Calculated properties

DD-r2SCAN gives a P-for-O substitution (PO) in InGaZnO4 (space group P2/m) (ordered cation arrangement, at the O site with 2 Ga and 2 Zn nearest neighbours, mean distance 2.03 Å, net magnetization 0 μB in charge state +1 and 1 μB in charge state 0, metastable structure in charge state +1) (remark: one charge is never the lowest (negative U)) a transition level above valence band (+1/0) of 2.65 eV and a transition level below conduction band (+1/0) of 1.43 eV. ωB97M-V//ωB97X-D3(BJ) predicts that the electron-induced loss of a singly charged fluorine cation from gas-phase TaF4(OH) leaving neutral TaF3(OH) and 2 free electrons (remark: not checked against measurements) has a thermochemical threshold energy at 0 K of 23.43 eV. r2SCAN+rVV10 on rescaled r2SCAN geometries predicts that F_i diffusion in TaN (space group P-62m) (along the migration path, F displaces a host N atom and occupies its site) (remark: not checked against measurements; a lower path may have been missed) has a migration barrier for diffusion in three dimensions (without zero-point energy) of 4.63 eV and a migration barrier for diffusion in three dimensions (with zero-point energy from r2SCAN) of 4.59 eV. RPBE//r2SCAN+rVV10 predicts that the reaction PH3(g) + H* → PH2* + H2(g) (exchange with a surface group; the two bonds swap partners) at a surface Si atom on H-passivated Si(001)-(2×1) with −3.0% biaxial in-plane strain (lateral cell area of 2.22 nm²) (remark: not checked against measurements) has an activation barrier (from the adsorbed state) of 2.11 eV, a transition-state energy (relative to the separated reactants) of 2.33 eV, a reverse barrier (from the adsorbed products) of 2.30 eV and an overall barrier (largest rise from any state to a later one, desorption included) of 2.33 eV. r2SCAN predicts that polar orthorhombic (Pca21) HfO2 with Gd on 12.5% of the cation sites, Ge on 6.25% of the cation sites and compensating vacancies on 3.12% of the O sites (stress-free, one quasi-random Hf26Gd4Ge2O62 cell) (remark: not checked against measurements) has a lattice constant a of 5.256 Å, a lattice constant b of 5.096 Å and a lattice constant c of 5.115 Å. LAK on r2SCAN geometries predicts that an O atom (bonded to 2 In and 1 Ga; 2.79 Å from the defect) at an O vacancy holding two H (charge +2; as one H on metal and a hydroxyl; the missing O was bonded to 1 In, 1 Ga and 2 Zn; nearest metals Ga at 1.7 Å, Zn at 2.1 Å, Zn at 2.3 Å, In at 2.8 Å and Ga at 3.5 Å) in amorphous In-Ga-Zn-O (In:Ga:Zn = 1:3:2) (remark: such values missed their lab check; a learned potential made the glass) has a quadrupole coupling C_Q of ¹⁷O of 4.91 MHz. r2SCAN + one-dimensional multiphonon theory with HSE06 coupling predicts that interstitial Li in monoclinic HfO2 (space group P21/c) (net spin 0 μB at charge +1 and 1 μB at charge 0) (remark: one charge is never the lowest (negative U); from an extrapolated curve; near or past the s-wave limit, so it only shows fast capture; such values missed their lab check badly, and real capture can be far faster) has a direct multiphonon capture cross-section at 300 K (electron capture at charge +1) of 2.5e-15 cm². HSE06 gives a H–H defect pair (H_i–H_i) in rutile (TiO2) (charge 0, spin 1, about C1 symmetry, nucleus: H with 1 O at 0.98 Å and 1 Ti at 2.38 Å, part of the defect, 4.92 Å from the atom with the most spin) an isotropic ¹H hyperfine coupling a of -0.01 MHz, an axial ¹H hyperfine coupling b (A∥ = a + 2b) of 1.28 MHz and a net spin on the atom (in its Voronoi cell) of 0.001 electrons. PBEsol on r2SCAN geometries predicts that a single added Ru atom in borophosphosilicate glass of composition B:P:Si = 3:2:14 (charge q = +3, E_F − E_VBM = E_g/2, mean of the per-cell minimum-energy sites) (remark: not checked against measurements; the glass is a bond-switching model) has a solution energy (against bulk Ru) of 9.45 eV and a solution energy (against a free Ru atom) of 1.69 eV. scalar-relativistic Hartree-Fock gives a single gas-phase pair of neutral Ca and Ge atoms (energies in the center-of-mass system, classical scattering by the repulsive branch of the lowest state identified) (remark: not checked against measurements) a momentum-transfer cross section (at 100 eV) of 3.93 Å², a momentum-transfer cross section (at 300 eV) of 2.25 Å², a momentum-transfer cross section (at 1000 eV) of 1.09 Å² and a momentum-transfer cross section (at 3000 eV) of 0.545 Å². optB88-vdW//r2SCAN+rVV10 predicts that the reaction Ru(EtCp)2 → C14H17Ru* + H* (by C-H scission; Ru(EtCp)2 = bis(ethylcyclopentadienyl)ruthenium) at a full inhibitor layer of ethanol (bound by EtOH → C2H5O* + ½ H2; 5.9 per nm²) on bare Mo(110) surface (slab cell with a surface area of 1.54 nm²) (remark: not checked against measurements; an unconfirmed saddle) has a transition-state energy (relative to the separated reactants) of 0.70 eV, an activation barrier (from the adsorbed state) of 1.54 eV and a shift of the transition-state energy by the inhibitor (inhibited less uninhibited surface, each at its best site) of 3.19 eV. rev-vdW-DF2 gives H2Se adsorbed on Ru(0001), with a quarter layer of O in hcp hollows (2×2) (coverage 0.99 per nm², intact) (remark: at best metastable, as a reacted form is lower in r2SCAN+rVV10) a shortest bond from adsorbate Se to surface Ru of 2.53 Å. rev-vdW-DF2 predicts that the NiAl(100) slab with one N atom substituted at the Ni site 1.4 Å below its Al-terminated surface (N moves off-site on relaxation) (remark: this method missed its lab check on pure metals; the clean slab may be magnetic) has a substitution energy (N taken from gaseous NH3 minus 3/2 H2, Ni returned to ferromagnetic solid Ni) of -0.20 eV. r2SCAN+rVV10 gives a free-standing (011) slab of polar orthorhombic (Pca21) ZrO2 with 8 cation layers (polar axis ∥ c, double-sided NH3 adsorption at 3 per 38 Å² per face) (remark: not checked against measurements; it may have no barrier to the lower form; some molecules are loosely bound and turn easily; sensitive to the arrangement of H; only metastable; the k-mesh can miss a band edge) an ionisation energy (polarization's positive face) of 3.73 eV, an ionisation energy (polarization's negative face) of 4.56 eV, an electron affinity (polarization's positive face) of 1.11 eV, an electron affinity (polarization's negative face) of 1.94 eV and a calculated band gap (counting any surface states) of 2.6 eV. r2SCAN gives Sn substituting for Si at the Σ11 (113)[1-10] symmetric tilt grain boundary in fluorite CoSi2 (one solute atom per 0.94 nm²) (remark: not checked against measurements; the host has moments that may be an artifact; the fracture surfaces are metastable) a Rice-Wang change in the work of separation per solute atom (negative if embrittling) (solute left where the cleavage finds it) of -0.76 eV, a change in the work of separation per area (solute left where the cleavage finds it) of -0.13 J/m² and a free-surface segregation energy from a substitutional site in bulk CoSi2 (negative if bound) (solute left where the cleavage finds it) of -1.71 eV. B3LYP-D4/C-PCM predicts that the second transition state in the aqueous cleavage of the Si-O bond of Si(OSiH3)2(OH)-OSiH3 (a cluster model of SiO2) by HF2⁻ with NH4⁺ (3 further explicit waters, etchant at 1 mol/L, its parts already together, associative path; at this point: H transfer) has a Si-O distance (bond to the leaving group) of 1.856 Å and a magnitude of the imaginary frequency of 506 cm-1. r2SCAN+rVV10 gives the etch step (*O)2SiF2 + PF5(g) → (*O)SiF3 + *OPF4 (PF5 breaking the Si-O back bond) on hydroxylated (0001) surface of α-quartz SiO2 with 9.7 geminal Si-OH groups per nm² (1.44 nm² slab model) a zero-point correction to the activation barrier (from the adsorbed state) of 0.02 eV, a zero-point correction to the transition-state energy (relative to the separated reactants) of 0.03 eV, a zero-point correction to the adsorption energy before reaction of 0.02 eV and a zero-point correction to the reaction energy (from the separated reactants to the product) of 0.04 eV. optB88-vdW//rev-vdW-DF2 predicts that the reaction Ni(iPr-dad)2(g) + 2 SiH2Cl2(g) → NiSi(s) + SiCl2(g) + 2 CH3CN(g) + 5 C2H2(g) + 2 HCN(g) + 8 H2(g) + 2 HCl(g) (iPr-dad: 1,4-diisopropyl-1,4-diazabutadiene) (remark: this method missed its lab check, putting depositions too far uphill) has an electronic reaction energy of 21.54 eV, a reaction free energy with each gas at 1 bar (200 °C) of 7.06 eV, a reaction free energy with each gas at 1 bar (300 °C) of 4.55 eV and a reaction free energy with each gas at 1 bar (400 °C) of 2.02 eV. LAK on r2SCAN geometries predicts that a Ga atom (bonded to 5 O at 1.82 to 2.10 Å) in amorphous In-Ga-Zn-O (In:Ga:Zn = 2:2:1) (defect-free, melt-quenched sample 7) (remark: such values missed their lab check; a learned potential made the glass) has a quadrupole coupling C_Q of ⁷¹Ga of 13.5 MHz. PBEsol gives layered hexagonal ZnO alloyed with Mg (50% of the cation sublattice), flat layers imposed (in-plane lattice fixed to that of wurtzite (0001) at +3% biaxial strain, one Zn24Mg24O48 special quasirandom structure) (remark: not checked against measurements) a lattice constant a of 3.352 Å and a lattice constant c of 4.460 Å. HSE06-D3(BJ) on r2SCAN+rVV10 geometries predicts that R-stacked bilayer H-MoTe2 along the AbA BcB → AbA CaC sliding path (biaxial strain ε = -4%, site order: bottom to top, uppercase = anion) (remark: not checked against measurements) has a change in the electrostatic potential step (vacuum above minus below) of 64.2 mV and a switchable 2D polarization (half the magnitude of the change in the vertical dipole per area) of 0.284 pC/m. LAK on r2SCAN geometries gives an O atom (bonded to 4 Zn; 3.25 Å from the defect) at an O vacancy (charge 0; the missing O was bonded to 4 Zn; nearest metals Zn at 1.6 Å, Zn at 1.7 Å, Zn at 1.7 Å, Zn at 1.9 Å and Zn at 3.7 Å) in amorphous Ga-Zn oxide (Ga:Zn = 1:5) (remark: such values missed their lab check; a learned potential made the glass) a quadrupole coupling C_Q of ¹⁷O of 4.31 MHz. optB88-vdW//rev-vdW-DF2 predicts that Rh(Me-amd)(CO)2 adsorbed on Rh(111) precovered with 23.5 B per nm² (1.57 nm² cell, Me-amd: N,N'-dimethylacetamidinate) (remark: the same calculation in rev-vdW-DF2 missed its lab check on clean surfaces; the surface itself rearranges; an adsorbed state may be short-lived; the layer has a lower arrangement that the search missed; the search may have missed a lower arrangement of the layer; it binds differently on the clean surface) has a change in adsorption energy from the clean surface (positive if weaker) of 0.83 eV. transition-state theory on PBE0-D3(BJ) with Lindemann falloff gives the gas-phase reaction Rh(acac)(cod) → Rh(CH3)(cod) + CH3C(O)CHCO (acac: acetylacetonate, cod: 1,5-cyclooctadiene) (remark: the same calculation in ωB97M-V missed its lab check on main-group rates; the saddle lies below the separated products; a bond opens before this saddle, over an unknown barrier) a log10 of an upper bound on the rate constant in s⁻¹ (300 °C, in 100 Pa of N2) of -6.2.